First-principles data

* PtNiSi (P4/nmm): DFT-PBEsol electronic density of states near the Fermi level (within about 0.4 eV) 0.179 states/eV per atom
* Ta<sub>2</sub>PtAl<sub>3</sub> (R-3m): rev-vdW-DF2 electronic density of states near the Fermi level (within about 0.4 eV) 0.478 states/eV per atom